Computed values

## calcium yttrium oxide CaY2O4 (Fd-3m), Ca_{Y} defect
the study of a defect (r²SCAN, against HSE06's band edges, with one trapped carrier's self-interaction removed) results
defect's formation energy in mid-gap, under the growth that favours it: -0.16 eV

## Ce2Ni2In (P4/mbm)
r²SCAN results
formation energy: -0.45 eV per atom